Computed values

Task: estimate the PBEsol on r²SCAN geometries result for Cd impurity in hafnium(IV) carbide in Fm3̄m (rich limits set by the pure elements or spontaneous vacancies, ignoring other compounds) (remark: not checked against measurements).
Answer: equilibrium activation energy of diffusion as an interstitial, from its most stable site (Hf-rich) 7.62 eV and equilibrium activation energy of diffusion as an interstitial, from its most stable site (C-rich) 6.86 eV

Task: estimate the RPBE on r²SCAN geometries result for Ga impurity in trinickel silicide in Pm3̄m (rich limits set by the pure elements or spontaneous vacancies, ignoring other compounds) (remark: not checked against measurements).
Answer: equilibrium activation energy of diffusion as an interstitial, from its most stable site (Ni-rich) 5.02 eV and equilibrium activation energy of diffusion as an interstitial, from its most stable site (Si-rich) 4.24 eV